Q: What does r2SCAN ΔSCF on r2SCAN+rVV10 geometries give for an Al atom (bonded to 3 N of the surface) of reacted AlMe2Cl (split into Al (on N), 2 × CH3 (on Si) and Cl (on Si)) on bare (0001) β-Si₃N₄ (surface coverage 0.67 nm⁻²) (remark: its lab check passed, but had no case like this; the surface is metastable, as it has a lower form; its calibration, in a metal, may not carry over; other products may be lower)?
A: The core-level Al 2p3/2 binding energy (from the vacuum level of the adsorbate-free surface, calibrated to one measured line) is 80.42 eV.

Q: What does PBE0-D3(BJ)//ωB97X-D3(BJ) give for the gas-phase dissociative electron attachment e⁻ + Ir(Me-amd)(cod) → Ir(cod)⁻ + Me-amd (Me-amd: N,N'-dimethylacetamidinato, cod: 1,5-cyclooctadiene) (remark: not checked against measurements)?
A: The thermochemical threshold energy at 0 K is 4.30 eV.

Q: What does detailed balance with unit sticking on r2SCAN+rVV10//rev-vdW-DF2 give for the CH₂CH₂CH₂CH₂CH₂CH₂CH₂CH₂ ring adsorbed on Ru(0001) (remark: the same calculation in rev-vdW-DF2 missed its lab check on binding energies)?
A: The log10 of the desorption rate constant in s⁻¹ (200 °C) is 4.8, the log10 of the desorption rate constant in s⁻¹ (300 °C) is 6.9 and the log10 of the desorption rate constant in s⁻¹ (400 °C) is 8.3.

Q: What does r2SCAN give for Al- and Ta-codoped o-ZrO₂ (Pca2₁), Al at 6.25% and Ta at 6.25% of the cation sublattice (cell and ions relaxed to zero stress, single Zr₂₈Al₂Ta₂O₆₄ SQS cell, single-domain state, 1 along the long axis, 3 along P measured from the fluorite phase) (remark: not checked against measurements)?
A: The elastic constant C44 is 80 GPa, the elastic constant C55 is 62 GPa and the elastic constant C66 is 103 GPa.

Q: What does HSE06 give for defective WZ AlN ([V_cation] = 2.08% of cation sites, [V_N] = 2.08% of N sites, mutually compensating) (fully relaxed Al₄₇N₄₇ supercell, single-domain)?
A: The elastic constant C11 is 371 GPa, the elastic constant C12 is 135 GPa, the elastic constant C13 is 104 GPa, the elastic constant C33 is 339 GPa and the elastic constant C44 is 113 GPa.

Q: What does HSE06 on r2SCAN geometries give for a Zn atom (bonded to 4 O; 3.85 Å from the defect) at interstitial H (charge -1; as H on metal; nearest metals In at 1.8 Å, In at 2.1 Å, Zn at 2.3 Å, In at 3.2 Å and In at 3.3 Å) in a-InGaZnO (In:Ga:Zn = 5:1:3) (remark: such values missed their lab check; a learned potential made the glass; usually not the lowest form at this charge; includes a lasting rearrangement of the glass; the sign means little, as η is near 1)?
A: The quadrupole coupling C_Q of ⁶⁷Zn is -43.6 MHz.

Q: What does HSE06 give for Ge on N's site in wurtzite GaN (P63mc) (charge +1, spin 1, about C3v symmetry)?
A: The net spin on all the Ga atoms is 0.44 electrons, the net spin on all the Ge atoms is 0.82 electrons and the net spin on all the N atoms is 0.74 electrons.

Q: What does RPBE give for LiNbO3 (R3c) (LiNbO3-type structure, in shear on (01-12) along [01-1-1], other stresses relaxed)?
A: The true shear stress (at 8.4% shear strain) is 4.64 GPa, the true shear stress (at 8.8% shear strain) is 4.57 GPa, the true shear stress (at 9.2% shear strain) is 4.26 GPa, the true shear stress (at 9.6% shear strain) is 3.50 GPa and the true shear stress (at 10.5% shear strain) is -4.76 GPa.

Q: What does ωB97M-V//ωB97X-D3(BJ) give for gaseous Ru(MeCp) (name: (methylcyclopentadienyl)ruthenium) (remark: not checked against measurements)?
A: The adiabatic ionization energy is 5.55 eV and the vertical electron affinity is 0.32 eV.

Task: estimate the r2SCAN+rVV10 result for Gd-doped wurtzite GaN with Gd on 16.7% of cation sites ((0001) film, +3% epitaxial strain, one Ga₄₀Gd₈N₄₈ SQS supercell).
Answer: mean Born effective charge of Ga (perpendicular to c) 2.73 e, mean Born effective charge of Ga (along c) 2.79 e, mean Born effective charge of Gd (perpendicular to c) 3.14 e, mean Born effective charge of Gd (along c) 3.65 e, mean Born effective charge of N (perpendicular to c) -2.80 e and mean Born effective charge of N (along c) -2.94 e

Q: What does r2SCAN-D4//PBE0-D3(BJ) give for the gas-phase reaction SnH3(NMe2) → SnH4 + MeN=CH2 (remark: not checked against measurements)?
A: The activation enthalpy at 298 K (one step) is 243.7 kJ/mol.

Task: estimate the DD-r2SCAN result for a vacancy on the oxygen sublattice (VO) in monoclinic ordered Hf₀.₅Zr₀.₅O₂ (Pc) (at an O site coordinated by 2 Hf and 2 Zr (mean distance 2.19 Å), magnetic moment 1 μB in charge state -1 and 0 μB in charge state -2) (remark: such values missed their lab check).
Answer: vertical photoionization energy (electron release from charge -2) 1.39 eV

Task: estimate the PBE0-D3(BJ)//ωB97X-D3(BJ) result for the gas-phase ion-pair formation e⁻ + NbO(NH2)3 → NbO(NH2)2⁺ + NH2⁻ + e⁻ (remark: not checked against measurements; a structure keeps a stray imaginary mode).
Answer: thermochemical threshold energy at 0 K 10.38 eV

Q: What does ωB97X-D3(BJ) give for the gas-phase formation of SiH₃SiH₂Cl and SiH₃Cl from SiH₂Cl₂ and Si₂H₆ by silylation?
A: The Si-Cl distance (reacting bond in the first reactant) is 2.04 Å, the Si-Cl Mayer bond order (reacting bond in the first reactant) is 1.18, the Hirshfeld charge on the Si in the first reactant is 0.35 e, the Si-Si distance (reacting bond in the second reactant) is 2.33 Å, the Si-Si Mayer bond order (reacting bond in the second reactant) is 0.95 and the Hirshfeld charge on the Si at the reaction site in the second reactant is 0.2 e.

Task: estimate the HSE06 on r2SCAN+rVV10 geometries result for wurtzite Al0.67Sc0.33N with Ga on 16.7% of the cation sites ((0001) film at -2% biaxial strain, one quasi-random Al24Sc16Ga8N48 cell, uniform polarization reversal through the layered hexagonal structure) (remark: not checked against measurements).
Answer: switching barrier 410.1 meV per formula unit

Q: What does ωB97X-D3(BJ) give for the gas-phase reaction Si(OCH3)3(CH2CH2CH3) + Si(O)(OSiH3)3 → Si(OCH3)3(CH2CHCH3) + Si(OH)(OSiH3)3 (second reactant: a molecular model of a non-bridging oxygen, which is an Si-O radical; surface modeled: silica)?
A: The reaction entropy at 298 K and 1 bar is 5.3 J/(mol K) and the zero-point contribution to the reaction enthalpy is -8.3 kJ/mol.

Q: What does HSE06 on r2SCAN geometries give for an In atom (bonded to 6 O at 2.09 to 2.33 Å) in InGaZnO₄ in a low-density amorphous state at 5.24 g/cm³ (defect-free, melt-quenched sample 6) (remark: such values missed their lab check, which had only other elements; a learned potential made the glass)?
A: The quadrupole coupling C_Q of ¹¹⁵In is -200 MHz.

Task: estimate the r2SCAN+rVV10 result for adsorbed Cl atom on the bare (110) surface of RuO₂ (coverage of 0.85 nm⁻²) (remark: the slab's magnetism is unchecked; the slab's magnetism is probably much exaggerated).
Answer: net Bader charge on the adsorbate -0.43 e, work function change on adsorption 0.51 eV and magnitude of the adsorbate's Hirshfeld spin moment 0.15 μB

Q: What does PBE0-D3(BJ)/SMD//B3LYP-D4 give for the Si(OH)₂O(SiH₂O)₂ ring + HF₂⁻ reaction (aqueous, Si-O cleavage at Si(OH)₂-O, strained SiO₂ cluster model) (3 additional explicit water molecules, 1 M etchant, associative mechanism) (remark: this method missed its lab check)?
A: The Gibbs energy of the reactant complex relative to the separated reactants (25 °C) is 10.7 kJ/mol, the Gibbs energy of the first transition state relative to the separated reactants (Si-F forms, 25 °C) is 47.4 kJ/mol, the Gibbs energy of the intermediate relative to the separated reactants (adduct, 25 °C) is 30.6 kJ/mol, the Gibbs energy of the second transition state relative to the separated reactants (Si-O breaks and H transfer, 25 °C) is 40.2 kJ/mol and the Gibbs energy of the product complex relative to the separated reactants (25 °C) is -8.5 kJ/mol.

Q: What does PBE0-D3(BJ)//ωB97X-D3(BJ) give for the encounter complex for gas-phase conversion of Ga(CH₃)₃ and Zn(C₂H₅)₂ into Ga(C₂H₅)(CH₃)₂ and Zn(C₂H₅)(CH₃) by ligand exchange (in the singlet electronic state) (remark: not checked against measurements)?
A: The enthalpy at 298 K relative to the separated reactants is -27.0 kJ/mol.

Q: What does PBEsol give for substitutional P at the Ni site of the Σ5 (310)[001] symmetric tilt grain boundary in CsCl-type NiAl (solute concentration at the boundary of 1 atom/0.78 nm²) (remark: not checked against measurements)?
A: The Rice-Wang change in the work of separation per solute atom (negative if embrittling) (solute left where the cleavage finds it) is -1.11 eV.

Q: What does PBE0-D3(BJ)//ωB97X-D3(BJ) give for the gas-phase dissociative ionization e⁻ + LuMe2 → LuMe + CH3⁺ + 2 e⁻ (remark: not checked against measurements)?
A: The thermochemical threshold energy at 0 K is 12.18 eV.

Task: estimate the r2SCAN result for a Ga dangling bond (backed by three N) with added H near the interface of Al2O3 on Al0.25Ga0.75N(0001) (0.8 Å into the Al0.25Ga0.75N from interface 1, the Ga face, (0001), of Al0.25Ga0.75N against Al2O3) (remark: one site in one model; a lower structure may be missing; the passivant doesn't stay bonded at the defect; the defect moves or rebonds away from this site; the same calculation in HSE06 missed its lab check).
Answer: transition level above valence band of Al0.25Ga0.75N (+2/0) 0.87 eV

Task: estimate the r2SCAN+rVV10 result for thiophene adsorbed on amorphous SiO2 with 2.1 OSiMe3 and 2.1 OH per nm² (molecularly adsorbed at 0.69 per nm²) (remark: one small patch, and a learned potential made the glass; the surface is metastable, as it has a lower form).
Answer: deformation energy of the surface 0.02 eV, deformation energy of the adsorbate 0.00 eV, interaction energy of the deformed adsorbate and surface -0.51 eV and nonlocal dispersion term of the adsorption energy -0.33 eV

Task: estimate the RPBE ΔSCF on r2SCAN+rVV10 geometries result for a C atom (bonded to H, 2 C and Co, and to Mo of the surface) of intact adsorbed CoCp2 on clean Mo(110) (surface coverage 0.89 nm⁻²) (remark: its lab check passed, but had no case like this; partly dissociated, with a bond stretched by over 18%).
Answer: core-level C 1s binding energy (from the Fermi level, calibrated to one measured line) 284.51 eV

Q: What does transition-state theory on optB88-vdW//r2SCAN+rVV10 give for the reaction O-H* + MoF6 → O-MoF5* + HF at a full inhibitor layer of bis(dimethylamino)dimethylsilane (bound by SiMe2(NMe2)2 + H* → SiC4H12N* + C2H7N; 1.8 per nm²), less one molecule per cell, on a-Al₂O₃ with an OH site density of 7.2 sites/nm² (1.11 nm² surface unit cell, gas-phase pressure of 10 Pa) (remark: not checked against measurements; one patch of a glass that a learned potential made; the slab has a lower form; with estimated vibrations)?
A: The Arrhenius activation energy of the reaction from the adsorbed state (400 °C) is 0.49 eV, the log10 of the rate constant of the reaction from the adsorbed state in s⁻¹ (400 °C) is 9.5, the log10 of the reverse rate constant in s⁻¹ (400 °C) is 5.1 and the log10 of the reaction probability per collision (400 °C) is -0.7.

Q: What does r2SCAN with semicore states give for an O atom (bonded to 3 In and 1 Zn at 2.06 to 2.38 Å) in amorphous In-Ga-Zn oxide (In:Ga:Zn = 4:1:1) (defect-free, quenched sample 3) (remark: such values missed their lab check; a learned potential made the glass; the sign means little, as η is near 1)?
A: The quadrupole coupling C_Q of ¹⁷O is 3.41 MHz.

Task: estimate the r2SCAN+rVV10 result for the band of the Si-H stretch of SiH2 bonded to C and Ge (2 modes per cell) at the reacting site after the step SiH3CH3(g) → SiH2CH3* + H* (at two bonded surface atoms (bare Ge and bare Ge)) on Ge(110) with adsorbed H covering the rest of the surface (cell area 1.4 nm²) (remark: the product may have lower forms).
Answer: harmonic wavenumber of the band's lowest mode 2189 cm-1 and harmonic wavenumber of the band's highest mode 2216 cm-1

Task: estimate the r2SCAN+rVV10 result for the etch step (*Si)(*SiH)SiF2 + HF(g) → (*SiH)SiF3 + *SiH (HF breaking the Si-Si back bond; once the site has reacted with 1 HF) on slab of Si(110) whose top-layer atoms are each capped with one H (1.25 nm² surface cell) (remark: this method missed its lab check on barriers; a higher saddle may lie on the way).
Answer: activation barrier (from the adsorbed state) 1.23 eV, transition-state energy (relative to the separated reactants) 0.93 eV and reverse barrier 2.91 eV

Task: estimate the transition-state theory on rev-vdW-DF2//r2SCAN+rVV10 result for (cyclopentadienyl)tris(dimethylamido)hafnium adsorbed on a full inhibitor layer of HCOOH (bound by HCOOH → CHO2* + ½ H2; 6.7 per nm²) on clean Cu(111) (1.48 nm² supercell) (remark: not checked against measurements; with estimated vibrations).
Answer: Arrhenius activation energy of molecular desorption (250 °C) 0.73 eV, log10 of the rate constant of molecular desorption in s⁻¹ (150 °C) 10.4 and log10 of the rate constant of molecular desorption in s⁻¹ (250 °C) 12.1

Q: What does r2SCAN+rVV10 give for SiH₂ on an initially clean (110) surface of RuAl (molecularly adsorbed at 1.00 per nm²) (remark: at best metastable, as a reacted form is lower in r2SCAN+rVV10)?
A: The net Bader charge on the adsorbate is 0.25 e and the work function change on adsorption is 0.17 eV.

Task: estimate the r2SCAN result for an O atom (bonded to 3 In and 1 Ga; 3.60 Å from the defect) at interstitial H (charge -1; as a hydroxyl; nearest metals Ga at 2.4 Å, In at 2.5 Å, Ga at 2.6 Å, In at 2.6 Å and In at 2.7 Å) in amorphous In-Ga oxide (In:Ga = 2:1) (remark: not checked against measurements; a learned potential made the glass; metals trap two of the electrons, and in HSE06 such forms are almost never as stable as charge +1; without the cell's charged background, about 0.2 eV higher per unit of positive charge; with the core hole its sign may differ).
Answer: initial-state O 1s binding-energy shift (relative to its element's mean in the defect-free film) 0.28 eV and initial-state O 1s binding-energy shift (relative to the same atom without the defect) -0.02 eV